| compound | symmetry | system | theory | result |
|---|---|---|---|---|
| hexagonal InTi4N2S | #187 | +2.4% biaxial strain parallel to (11-20) | PBEsol+DMFT | largest lasting moment of a d shell in the paramagnet 0.131 μB; largest instantaneous moment of a d shell 1.556 μB; mass enhancement of the quasiparticles 1.215 |
| monoclinic Cd4GeSiO8 | #10 | +2.4% biaxial strain parallel to (010) | DFT-HSE06 | mean electron effective mass 0.21 electron masses |